First-principles data

GFN1-xTB (tight binding) run on monoclinic AlInGa4P4As2 [Cm] finished: V/N = 22.9 Å^3/atom